HSE gives the lutetium-scandium pair (LuHf–ScHf) in monoclinic hafnium(IV) oxide an E(0/2−) - E_VBM of 0.95 eV and an E_CBM - E(0/2−) of 4.74 eV.
r²SCAN gives orthorhombic La2PdPt(011) [#38] (outermost layer Pt, subsurface La) a work function φ of 3.58 eV.
r2SCAN with HSE06 band edges predicts that interstitial Zr in Zr3TiO8 [I-42m] (in the growth that favours it most) (remark: further charges may be stable) has a defect formation energy with EF halfway between the VBM and CBM of -0.43 eV.
HSE predicts that Si on P's site in Sr2GaSiP [P21/m] (remark: further charges may be stable) has an E(+/0) - E_VBM of 0.33 eV and an E_CBM - E(+/0) of 0.11 eV.
DD-RSH-CAM gives a molybdenum-on-titanium substitution (MoTi) in rhombohedral Pb2ZrTiO6 (lead zirconate titanate 50/50) [#160] an E(2+/+) - E_VBM of 2.20 eV, an E_CBM - E(2+/+) of 2.16 eV, an E(+/0) - E_VBM of 2.57 eV, an E_CBM - E(+/0) of 1.78 eV, an E(0/−) - E_VBM of 2.73 eV and an E_CBM - E(0/−) of 1.63 eV.
r2SCAN with HSE06 band edges gives antisite beryllium on the silicon sublattice (BeSi) in tetragonal Cu2BeSiSe4 [#121] (remark: further charges may be stable) an E(0/−) - E_VBM of 0.12 eV, an E_CBM - E(0/−) of 1.58 eV, an E(−/2−) - E_VBM of 0.50 eV and an E_CBM - E(−/2−) of 1.21 eV.
r²SCAN gives a dilute boron-on-silicon substitution (BSi) in Heusler Co2MnSi [#225] (remark: with a chemical potential of -1.51 eV for the replaced atom) an impurity solution energy relative to its pure element of 1.06 eV.
HSE gives a (001) slab of triclinic SnP2O7 (stannic pyrophosphate) [#2] (outermost layer O, subsurface PO, from the bulk band edges) an E_vac − E_CBM of 3.28 eV.